Calculated properties

* Cs3RbOI2 (space group Immm): HLE16 calculated band gap 2.46 eV
* cubic Mo4GaTe4Se4 (space group F-43m): HSE maximum local spin moment 0.230 μB